First-principles data

monoclinic Br3Te (Cm) (external pressure of 0.5 GPa) was studied in optB88-vdW (remark: without LO-TO splitting), where its top optical phonon equals 210 cm-1.